Computed values

Calculations on Bi substituting for Zr in Zr3O [P6322] (1 in 18) with r2SCAN-L (remark: doubtful: it includes the strain energy of another functional's geometry) yield a substitution energy of 1.04 eV.

With LDA, we obtain for the point defect Se$_{\mathrm{S}}$ in a sheet of HfS$_2$ (1 in 24) (remark: doubtful: it includes the strain energy of another functional's geometry) a substitution energy of 0.58 eV.

Calculations on the point defect In$_{\mathrm{Pd}}$ in Ag$_2$PdSn [P-6m2] (1 in 9) with vdW-DF2 (remark: doubtful: it includes the strain energy of another functional's geometry) yield a substitution energy of -0.63 eV.

With MACE-MPA-0 (machine-learned potential), we obtain for the point defect Cd$_{\mathrm{V}}$ in ordered VCl$_{1.5}$Br$_{1.5}$ [P-62m] (1 in 6) (remark: doubtful: it includes the strain energy of another functional's geometry) a substitution energy of 1.08 eV.

Calculations on the point defect Fe$_{\mathrm{Ir}}$ in LaIr$_2$CoAl$_4$ [R-3m] (1 in 8) with r²SCAN yield a substitution energy of 2.56 eV.

Calculations on Ca substituting for Pt in A15 Nb3Pt [Pm-3n] (1 in 8) with PBEsol yield a substitution energy of 4.76 eV.

Calculations on the point defect N$_{\mathrm{S}}$ (3-fold site) in MgTi$_4$S$_8$ [R-3m] (1 in 32) with HSE06 yield a substitution energy of 0.59 eV.

Calculations on the point defect Fe$_{\mathrm{Sn}}$ in SrSnO$_3$ [Imma] (1 in 6) with HSE06 yield a substitution energy of 1.88 eV.

With r²SCAN, we obtain for the point defect Cu$_{\mathrm{Co}}$ in HfCoSi [P4/nmm] (1 in 8) a substitution energy of 0.77 eV.

With PET-OMat-S (machine-learned potential), we obtain for Pt substituting for In (4-fold site) in In3S4 [I41/amd] (1 in 12) a substitution energy of 0.46 eV.

Calculations on the point defect Ca$_{\mathrm{La}}$ (next to 4 La and 12 Pt) in La$_3$YPt$_8$ [Cm] (1 in 9) with r²SCAN yield a substitution energy of 0.23 eV.

Calculations on Li substituting for Ga (site 1 of 3) in Sr2Ir3PtGa4 [P-4m2] (1 in 16) with BEEF-vdW (remark: doubtful: it includes the strain energy of another functional's geometry) yield a substitution energy of 0.81 eV.

With r²SCAN, we obtain for the point defect W$_{\mathrm{Hf}}$ in Hf$_2$ZrTiN$_4$ [R-3m] (1 in 8) (remark: doubtful) a substitution energy of 3.82 eV.

Calculations on the point defect Sc$_{\mathrm{Hf}}$ in Cs$_2$Ag$_2$HfSe$_4$ [C222] (1 in 4) with PBEsol yield a substitution energy of 0.56 eV.

Calculations on the point defect Mo$_{\mathrm{Nb}}$ in Nb$_3$Cr$_3$C [Fd-3m] (1 in 12) with PBEsol yield a substitution energy of 0.45 eV.

With PBEsol, we obtain for C substituting for N in Co3CdN [Pm-3m] (1 in 7) a substitution energy of 0.64 eV.

Calculations on Ga substituting for As in Ag3AsS4 [Pmn21] (1 in 4) with r²SCAN yield a substitution energy of -0.49 eV.

Calculations on the point defect Zn$_{\mathrm{Nb}}$ in D022 NbPd$_3$ (1 in 9) with PBEsol yield a substitution energy of 0.50 eV.

Calculations on the point defect Cu$_{\mathrm{Al}}$ (site 2 of 5) in CoAl$_7$ [P2/m] (1 in 28) with revTPSS (remark: doubtful: it includes the strain energy of another functional's geometry) yield a substitution energy of -0.17 eV.

Calculations on the point defect Si$_{\mathrm{Ga}}$ in ordered In$_{0.625}$Ga$_{0.375}$As [R3] (1 in 6) with SevenNet-l3i5 (machine-learned potential) yield a substitution energy of 0.45 eV.

With PBEsol, we obtain for the point defect Cd$_{\mathrm{As}}$ in famatinite-type Cu$_3$AsSe$_4$ (1 in 4) a substitution energy of -0.54 eV.

With OFR2, we obtain for the point defect Ag$_{\mathrm{Si}}$ in A15 Cr$_3$Si (1 in 8) a substitution energy of 3.82 eV.

With r2SCAN+rVV10, we obtain for the point defect Pb$_{\mathrm{Ge}}$ in CaGeO$_3$ perovskite [Pnma] (1 in 8) a substitution energy of 3.70 eV.

Calculations on the point defect W$_{\mathrm{Pb}}$ in PbSe$_2$ [I4/mcm] (1 in 8) with LDA (remark: doubtful: it includes the strain energy of another functional's geometry) yield a substitution energy of 2.44 eV.